formula, symmetry, theory, density [g/cm³], energy above competing phases [meV/atom], cohesive energy [eV/atom], states at Fermi level [per eV per atom]
La2Ni11Al6, "R-3m, No. 166", r²SCAN, 6.82, 83, 4.69, 0.48